DFT results

According to r2SCAN+SOC + Boltzmann transport with a constant mean free path, the lanthanum ruthenium boride LaRu₃B₂ (P6/mmm) (cell and coordinates from the r²SCAN meta-GGA) (remark: not checked against measurements) has an orbital MR (B ⊥ I, Bλ = 100 T nm, three-axis average) of 1.4 %, an orbital MR (B ⊥ I, Bλ = 1000 T nm, three-axis average) of 38 %, a longitudinal Lorentz-force magnetoresistance Δρ/ρ0 (three-axis mean, B × mean free path = 100 T nm) of 0.50 % and a longitudinal Lorentz-force magnetoresistance Δρ/ρ0 (three-axis mean, B × mean free path = 1000 T nm) of 11 %.
At the PBEsol + Boltzmann transport with a constant mean free path level, Ba3Ga2Al3 (P63/mmc) (r2SCAN structure) (remark: not checked against measurements) shows an orbital MR (B ⊥ I, Bλ = 100 T nm, three-axis average) of 2.4 %, an orbital MR (B ⊥ I, Bλ = 1000 T nm, three-axis average) of 50 %, a longitudinal Lorentz-force magnetoresistance Δρ/ρ0 (three-axis mean, B × mean free path = 100 T nm) of 1.1 % and a longitudinal Lorentz-force magnetoresistance Δρ/ρ0 (three-axis mean, B × mean free path = 1000 T nm) of 16 %.
At the r2SCAN+SOC + Boltzmann transport with a constant mean free path level, SrPt2Cd4 (P42/mnm) (r2SCAN structure) (remark: not checked against measurements) shows an orbital MR (B ⊥ I, Bλ = 100 T nm, three-axis average) of 5.1 %, an orbital MR (B ⊥ I, Bλ = 1000 T nm, three-axis average) of 95 %, a longitudinal Lorentz-force magnetoresistance Δρ/ρ0 (three-axis mean, B × mean free path = 100 T nm) of 1.2 % and a longitudinal Lorentz-force magnetoresistance Δρ/ρ0 (three-axis mean, B × mean free path = 1000 T nm) of 18 %.
At the LAK + Boltzmann transport with a constant mean free path level, ThSi2-type BaGe2 (I41/amd) (r2SCAN structure) (remark: not checked against measurements) shows an orbital MR (B ⊥ I, Bλ = 100 T nm, three-axis average) of 3.3 %, an orbital MR (B ⊥ I, Bλ = 1000 T nm, three-axis average) of 74 %, a longitudinal Lorentz-force magnetoresistance Δρ/ρ0 (three-axis mean, B × mean free path = 100 T nm) of 1.7 % and a longitudinal Lorentz-force magnetoresistance Δρ/ρ0 (three-axis mean, B × mean free path = 1000 T nm) of 27 %.
At the PBEsol + Boltzmann transport with a constant mean free path level, the lutetium telluride LuTe₃ (Cmcm) (relaxed using the r2SCAN functional, a the shortest axis and b the longest) (remark: not checked against measurements; without dispersion, so weakly bound layers or chains may lie too far apart) shows an orbital MR (B ⊥ I, Bλ = 100 T nm, three-axis average) of 1.4 %, an orbital MR (B ⊥ I, Bλ = 1000 T nm, three-axis average) of 76 %, a longitudinal Lorentz-force magnetoresistance Δρ/ρ0 (three-axis mean, B × mean free path = 100 T nm) of 0.88 % and a longitudinal Lorentz-force magnetoresistance Δρ/ρ0 (three-axis mean, B × mean free path = 1000 T nm) of 17 %.
According to r2SCAN + Boltzmann transport with a constant mean free path, ε-TiH2 (I4/mmm) (r2SCAN structure) (remark: not checked against measurements) has an orbital MR (B ⊥ I, Bλ = 100 T nm, three-axis average) of 1.3 %, an orbital MR (B ⊥ I, Bλ = 1000 T nm, three-axis average) of 60 %, a longitudinal Lorentz-force magnetoresistance Δρ/ρ0 (three-axis mean, B × mean free path = 100 T nm) of 0.70 % and a longitudinal Lorentz-force magnetoresistance Δρ/ρ0 (three-axis mean, B × mean free path = 1000 T nm) of 21 %.
According to PBEsol + Boltzmann transport with a constant mean free path, YCd₃ intermetallic (Cmcm) (r2SCAN-optimized geometry with lattice parameters c < a < b) (remark: not checked against measurements) has an orbital MR (B ⊥ I, Bλ = 100 T nm, three-axis average) of 2.1 %, an orbital MR (B ⊥ I, Bλ = 1000 T nm, three-axis average) of 57 %, a longitudinal Lorentz-force magnetoresistance Δρ/ρ0 (three-axis mean, B × mean free path = 100 T nm) of 0.96 % and a longitudinal Lorentz-force magnetoresistance Δρ/ρ0 (three-axis mean, B × mean free path = 1000 T nm) of 18 %.
At the HSE06 + Boltzmann transport with a constant mean free path level, RhPb intermetallic (P6/mmm) (cell and coordinates from the r²SCAN meta-GGA) (remark: not checked against measurements) shows an orbital MR (B ⊥ I, Bλ = 100 T nm, three-axis average) of 0.64 %, an orbital MR (B ⊥ I, Bλ = 1000 T nm, three-axis average) of 23 %, a longitudinal Lorentz-force magnetoresistance Δρ/ρ0 (three-axis mean, B × mean free path = 100 T nm) of 0.30 % and a longitudinal Lorentz-force magnetoresistance Δρ/ρ0 (three-axis mean, B × mean free path = 1000 T nm) of 11 %.
At the HSE06 + Boltzmann transport with a constant mean free path level, HfPtAl intermetallic (P6̄2c) (cell and coordinates from the r²SCAN meta-GGA) (remark: not checked against measurements) shows an orbital MR (B ⊥ I, Bλ = 100 T nm, three-axis average) of 1.9 %, an orbital MR (B ⊥ I, Bλ = 1000 T nm, three-axis average) of 65 %, a longitudinal Lorentz-force magnetoresistance Δρ/ρ0 (three-axis mean, B × mean free path = 100 T nm) of 0.61 % and a longitudinal Lorentz-force magnetoresistance Δρ/ρ0 (three-axis mean, B × mean free path = 1000 T nm) of 12 %.
According to HSE06 + Boltzmann transport with a constant mean free path, B2 ScZn (Pm-3m) (r2SCAN structure) (remark: not checked against measurements) has an orbital MR (B ⊥ I, Bλ = 100 T nm, three-axis average) of 0.81 %, an orbital MR (B ⊥ I, Bλ = 1000 T nm, three-axis average) of 19 %, a longitudinal Lorentz-force magnetoresistance Δρ/ρ0 (three-axis mean, B × mean free path = 100 T nm) of 0.17 % and a longitudinal Lorentz-force magnetoresistance Δρ/ρ0 (three-axis mean, B × mean free path = 1000 T nm) of 3.1 %.
At the PBEsol + Boltzmann transport with a constant mean free path level, the palladium mercury phosphide Pd₅HgP (P4/mmm) (cell and coordinates from the r²SCAN meta-GGA) (remark: not checked against measurements) shows an orbital MR (B ⊥ I, Bλ = 100 T nm, three-axis average) of 1.4 %, an orbital MR (B ⊥ I, Bλ = 1000 T nm, three-axis average) of 43 %, a longitudinal Lorentz-force magnetoresistance Δρ/ρ0 (three-axis mean, B × mean free path = 100 T nm) of 0.68 % and a longitudinal Lorentz-force magnetoresistance Δρ/ρ0 (three-axis mean, B × mean free path = 1000 T nm) of 18 %.
At the HSE06 + Boltzmann transport with a constant mean free path level, Li₂PtGa intermetallic (F4̄3m) (cell and coordinates from the r²SCAN meta-GGA) (remark: not checked against measurements) shows an orbital MR (B ⊥ I, Bλ = 100 T nm, three-axis average) of 0.36 %, an orbital MR (B ⊥ I, Bλ = 1000 T nm, three-axis average) of 16 %, a longitudinal Lorentz-force magnetoresistance Δρ/ρ0 (three-axis mean, B × mean free path = 100 T nm) of 0.20 % and a longitudinal Lorentz-force magnetoresistance Δρ/ρ0 (three-axis mean, B × mean free path = 1000 T nm) of 6.9 %.
According to HSE06 + Boltzmann transport with a constant mean free path, I (Immm) (r2SCAN-relaxed structure, a < b < c) (remark: not checked against measurements; without dispersion, so weakly bound layers or chains may lie too far apart; the lattice has imaginary phonons at 295 K in one or more functionals) has an orbital MR (B ⊥ I, Bλ = 100 T nm, three-axis average) of 0.10 %, an orbital MR (B ⊥ I, Bλ = 1000 T nm, three-axis average) of 8.7 %, a longitudinal Lorentz-force magnetoresistance Δρ/ρ0 (three-axis mean, B × mean free path = 100 T nm) of 0.093 % and a longitudinal Lorentz-force magnetoresistance Δρ/ρ0 (three-axis mean, B × mean free path = 1000 T nm) of 6.6 %.
At the r2SCAN+SOC + Boltzmann transport with a constant mean free path level, LiPdGa2 (Fm-3m) (r2SCAN structure) (remark: not checked against measurements) shows an orbital MR (B ⊥ I, Bλ = 100 T nm, three-axis average) of 0.65 %, an orbital MR (B ⊥ I, Bλ = 1000 T nm, three-axis average) of 19 %, a longitudinal Lorentz-force magnetoresistance Δρ/ρ0 (three-axis mean, B × mean free path = 100 T nm) of 0.53 % and a longitudinal Lorentz-force magnetoresistance Δρ/ρ0 (three-axis mean, B × mean free path = 1000 T nm) of 18 %.
At the r2SCAN + Boltzmann transport with a constant mean free path level, NaMo6Se8 (R-3) (r2SCAN structure) (remark: not checked against measurements) shows an orbital MR (B ⊥ I, Bλ = 100 T nm, three-axis average) of 1.3 %, an orbital MR (B ⊥ I, Bλ = 1000 T nm, three-axis average) of 37 %, a longitudinal Lorentz-force magnetoresistance Δρ/ρ0 (three-axis mean, B × mean free path = 100 T nm) of 0.80 % and a longitudinal Lorentz-force magnetoresistance Δρ/ρ0 (three-axis mean, B × mean free path = 1000 T nm) of 20 %.
According to PBEsol + Boltzmann transport with a constant mean free path, LiB (P63/mmc) (r2SCAN structure) (remark: not checked against measurements; the lattice has imaginary phonons at 295 K in one or more functionals) has an orbital MR (B ⊥ I, Bλ = 100 T nm, three-axis average) of 1.5 %, an orbital MR (B ⊥ I, Bλ = 1000 T nm, three-axis average) of 41 %, a longitudinal Lorentz-force magnetoresistance Δρ/ρ0 (three-axis mean, B × mean free path = 100 T nm) of 0.81 % and a longitudinal Lorentz-force magnetoresistance Δρ/ρ0 (three-axis mean, B × mean free path = 1000 T nm) of 14 %.
At the HSE06 + Boltzmann transport with a constant mean free path level, Pd₅In₃ intermetallic (Pbam) (r2SCAN-optimized geometry with lattice parameters c < a < b) (remark: not checked against measurements) shows an orbital MR (B ⊥ I, Bλ = 100 T nm, three-axis average) of 4.8 %, an orbital MR (B ⊥ I, Bλ = 1000 T nm, three-axis average) of 78 %, a longitudinal Lorentz-force magnetoresistance Δρ/ρ0 (three-axis mean, B × mean free path = 100 T nm) of 3.6 % and a longitudinal Lorentz-force magnetoresistance Δρ/ρ0 (three-axis mean, B × mean free path = 1000 T nm) of 38 %.
According to PBEsol + Boltzmann transport with a constant mean free path, Nb (Im3̄m) (cell and coordinates from the r²SCAN meta-GGA) (remark: not checked against measurements) has an orbital MR (B ⊥ I, Bλ = 100 T nm, three-axis average) of 0.19 %, an orbital MR (B ⊥ I, Bλ = 1000 T nm, three-axis average) of 9.3 %, a longitudinal Lorentz-force magnetoresistance Δρ/ρ0 (three-axis mean, B × mean free path = 100 T nm) of 0.089 % and a longitudinal Lorentz-force magnetoresistance Δρ/ρ0 (three-axis mean, B × mean free path = 1000 T nm) of 3.1 %.
At the PBEsol + Boltzmann transport with a constant mean free path level, Hf₅CuPb₃ intermetallic (P6₃/mcm) (cell and coordinates from the r²SCAN meta-GGA) (remark: not checked against measurements) shows an orbital MR (B ⊥ I, Bλ = 100 T nm, three-axis average) of 4.2 %, an orbital MR (B ⊥ I, Bλ = 1000 T nm, three-axis average) of 68 %, a longitudinal Lorentz-force magnetoresistance Δρ/ρ0 (three-axis mean, B × mean free path = 100 T nm) of 2.4 % and a longitudinal Lorentz-force magnetoresistance Δρ/ρ0 (three-axis mean, B × mean free path = 1000 T nm) of 31 %.
At the r2SCAN + Boltzmann transport with a constant mean free path level, the calcium aluminum germanide CaAl₂Ge₂ (P3̄m1) (cell and coordinates from the r²SCAN meta-GGA) (remark: not checked against measurements; its Fermi surface is small, so slight doping could change this greatly) shows an orbital MR (B ⊥ I, Bλ = 100 T nm, three-axis average) of 4.8 %, an orbital MR (B ⊥ I, Bλ = 1000 T nm, three-axis average) of 200 %, a longitudinal Lorentz-force magnetoresistance Δρ/ρ0 (three-axis mean, B × mean free path = 100 T nm) of 1.5 % and a longitudinal Lorentz-force magnetoresistance Δρ/ρ0 (three-axis mean, B × mean free path = 1000 T nm) of 19 %.
According to HSE06 + Boltzmann transport with a constant mean free path, YPtAl intermetallic (Pnma) (crystal structure from r2SCAN, cell edges b, a, c in order of increasing length) (remark: not checked against measurements) has an orbital MR (B ⊥ I, Bλ = 100 T nm, three-axis average) of 2.2 %, an orbital MR (B ⊥ I, Bλ = 1000 T nm, three-axis average) of 45 %, a longitudinal Lorentz-force magnetoresistance Δρ/ρ0 (three-axis mean, B × mean free path = 100 T nm) of 0.84 % and a longitudinal Lorentz-force magnetoresistance Δρ/ρ0 (three-axis mean, B × mean free path = 1000 T nm) of 13 %.
According to r2SCAN+SOC + Boltzmann transport with a constant mean free path, rock salt TeY (Fm3̄m) (cell and coordinates from the r²SCAN meta-GGA) (remark: not checked against measurements; without dispersion, so weakly bound layers or chains may lie too far apart; the lattice has imaginary phonons at 295 K in one or more functionals) has an orbital MR (B ⊥ I, Bλ = 100 T nm, three-axis average) of 0.75 %, an orbital MR (B ⊥ I, Bλ = 1000 T nm, three-axis average) of 14 %, a longitudinal Lorentz-force magnetoresistance Δρ/ρ0 (three-axis mean, B × mean free path = 100 T nm) of 0.35 % and a longitudinal Lorentz-force magnetoresistance Δρ/ρ0 (three-axis mean, B × mean free path = 1000 T nm) of 2.9 %.
According to r2SCAN+SOC + Boltzmann transport with a constant mean free path, HfMo2 (Fd-3m) (r2SCAN structure) (remark: not checked against measurements) has an orbital MR (B ⊥ I, Bλ = 100 T nm, three-axis average) of 0.49 %, an orbital MR (B ⊥ I, Bλ = 1000 T nm, three-axis average) of 23 %, a longitudinal Lorentz-force magnetoresistance Δρ/ρ0 (three-axis mean, B × mean free path = 100 T nm) of 0.086 % and a longitudinal Lorentz-force magnetoresistance Δρ/ρ0 (three-axis mean, B × mean free path = 1000 T nm) of 3.4 %.
At the LAK + Boltzmann transport with a constant mean free path level, LuCd₃ intermetallic (Cmcm) (r2SCAN-optimized geometry with lattice parameters c < a < b) (remark: not checked against measurements) shows an orbital MR (B ⊥ I, Bλ = 100 T nm, three-axis average) of 2.5 %, an orbital MR (B ⊥ I, Bλ = 1000 T nm, three-axis average) of 51 %, a longitudinal Lorentz-force magnetoresistance Δρ/ρ0 (three-axis mean, B × mean free path = 100 T nm) of 0.93 % and a longitudinal Lorentz-force magnetoresistance Δρ/ρ0 (three-axis mean, B × mean free path = 1000 T nm) of 16 %.
At the PBEsol + Boltzmann transport with a constant mean free path level, B82-AlZr₂ (P6₃/mmc) (cell and coordinates from the r²SCAN meta-GGA) (remark: not checked against measurements) shows an orbital MR (B ⊥ I, Bλ = 100 T nm, three-axis average) of 0.93 %, an orbital MR (B ⊥ I, Bλ = 1000 T nm, three-axis average) of 34 %, a longitudinal Lorentz-force magnetoresistance Δρ/ρ0 (three-axis mean, B × mean free path = 100 T nm) of 0.32 % and a longitudinal Lorentz-force magnetoresistance Δρ/ρ0 (three-axis mean, B × mean free path = 1000 T nm) of 9.1 %.
According to LAK + Boltzmann transport with a constant mean free path, rock salt AsY (cell and coordinates from the r²SCAN meta-GGA) (remark: not checked against measurements) has an orbital MR (B ⊥ I, Bλ = 100 T nm, three-axis average) of 3.3 %, an orbital MR (B ⊥ I, Bλ = 1000 T nm, three-axis average) of 160 %, a longitudinal Lorentz-force magnetoresistance Δρ/ρ0 (three-axis mean, B × mean free path = 100 T nm) of 0.27 % and a longitudinal Lorentz-force magnetoresistance Δρ/ρ0 (three-axis mean, B × mean free path = 1000 T nm) of 2.0 %.
At the r2SCAN + Boltzmann transport with a constant mean free path level, I₃La₄Si₄ (C2/m) (r2SCAN-optimized geometry with lattice parameters b < c < a) (remark: not checked against measurements; without dispersion, so weakly bound layers or chains may lie too far apart) shows an orbital MR (B ⊥ I, Bλ = 100 T nm, three-axis average) of 3.9 %, an orbital MR (B ⊥ I, Bλ = 1000 T nm, three-axis average) of 98 %, a longitudinal Lorentz-force magnetoresistance Δρ/ρ0 (three-axis mean, B × mean free path = 100 T nm) of 2.9 % and a longitudinal Lorentz-force magnetoresistance Δρ/ρ0 (three-axis mean, B × mean free path = 1000 T nm) of 41 %.
At the r2SCAN+SOC + Boltzmann transport with a constant mean free path level, BaAl2Si2 (I4/mmm) (r2SCAN structure) (remark: not checked against measurements) shows an orbital MR (B ⊥ I, Bλ = 100 T nm, three-axis average) of 1.9 %, an orbital MR (B ⊥ I, Bλ = 1000 T nm, three-axis average) of 63 %, a longitudinal Lorentz-force magnetoresistance Δρ/ρ0 (three-axis mean, B × mean free path = 100 T nm) of 0.22 % and a longitudinal Lorentz-force magnetoresistance Δρ/ρ0 (three-axis mean, B × mean free path = 1000 T nm) of 4.9 %.
According to LAK + Boltzmann transport with a constant mean free path, SrPdTl₂ intermetallic (Cmcm) (relaxed using the r2SCAN functional, a the shortest axis and b the longest) (remark: not checked against measurements) has an orbital MR (B ⊥ I, Bλ = 100 T nm, three-axis average) of 3.1 %, an orbital MR (B ⊥ I, Bλ = 1000 T nm, three-axis average) of 63 %, a longitudinal Lorentz-force magnetoresistance Δρ/ρ0 (three-axis mean, B × mean free path = 100 T nm) of 1.4 % and a longitudinal Lorentz-force magnetoresistance Δρ/ρ0 (three-axis mean, B × mean free path = 1000 T nm) of 20 %.
At the PBEsol + Boltzmann transport with a constant mean free path level, the bismuth palladium oxide Bi₂PdO₄ (I4cm) (cell and coordinates from the r²SCAN meta-GGA) (remark: not checked against measurements; it has a gap, or nearly one, in some functional, so may be no metal) shows an orbital MR (B ⊥ I, Bλ = 100 T nm, three-axis average) of 1.1 %, an orbital MR (B ⊥ I, Bλ = 1000 T nm, three-axis average) of 41 %, a longitudinal Lorentz-force magnetoresistance Δρ/ρ0 (three-axis mean, B × mean free path = 100 T nm) of 0.45 % and a longitudinal Lorentz-force magnetoresistance Δρ/ρ0 (three-axis mean, B × mean free path = 1000 T nm) of 5.7 %.
According to r2SCAN+SOC + Boltzmann transport with a constant mean free path, Lu₄PdGa₁₂ intermetallic (Im3̄m) (cell and coordinates from the r²SCAN meta-GGA) (remark: not checked against measurements) has an orbital MR (B ⊥ I, Bλ = 100 T nm, three-axis average) of 8.4 %, an orbital MR (B ⊥ I, Bλ = 1000 T nm, three-axis average) of 240 %, a longitudinal Lorentz-force magnetoresistance Δρ/ρ0 (three-axis mean, B × mean free path = 100 T nm) of 4.7 % and a longitudinal Lorentz-force magnetoresistance Δρ/ρ0 (three-axis mean, B × mean free path = 1000 T nm) of 40 %.
At the PBEsol + Boltzmann transport with a constant mean free path level, the yttrium nickel phosphide YNiP (P6₃/mmc) (cell and coordinates from the r²SCAN meta-GGA) (remark: not checked against measurements) shows an orbital MR (B ⊥ I, Bλ = 100 T nm, three-axis average) of 0.40 %, an orbital MR (B ⊥ I, Bλ = 1000 T nm, three-axis average) of 14 %, a longitudinal Lorentz-force magnetoresistance Δρ/ρ0 (three-axis mean, B × mean free path = 100 T nm) of 0.12 % and a longitudinal Lorentz-force magnetoresistance Δρ/ρ0 (three-axis mean, B × mean free path = 1000 T nm) of 4.3 %.